Computed values

RhAuBi3 in P2_1/c by r2SCAN+rVV10 → D(EF) 0.50 per eV per atom